Simulation summary

r²SCAN on r²SCAN+rVV10 geometries predicts that a Cl atom (bonded to Ga) of intact adsorbed GaCl3 on bare Rh(111) (coverage 1.01 per nm²) (remark: at best metastable, as a reacted form is lower; a charge-transfer final state, so the main line may lie higher) has an atoms-in-molecules (AIM) charge on Cl with the core vacancy present and its charge counted of 0.07 e and an adsorbate Bader electron gain in the core-hole state (overstates charge transfer) of 0.68.